DFT results

formula, symmetry, case, method, net magnetic moment [μB per atom]
FeIrGa(10-10) surface, No. 189, 4.1 Å film, optPBE-vdW, 1.05
FePt₄Pd₄(110) surface, No. 139, 11.6 Å film, r²SCAN, 0.68
VIrAl₂, No. 225, -, GGA-PBEsol, 0.65
SrFeCoSi₂(100) surface, No. 119, 5.9 Å film, GGA-PBEsol, 0.27
La3Pd6Zn2Al, -, "(10-10) film, about 10 Å thick (on the ordered crystal's own axes), with Ce for the outermost La", GGA-PBEsol, 0.08
NaLi₂CrO₄(100) surface, No. 121, 7.5 Å film, WC, 0.12
Fe₇Co, No. 139, -, PBEsol+SOC, 2.33
MnSeF, No. 156, "nanosheet, 1 layer", HSE, 1.33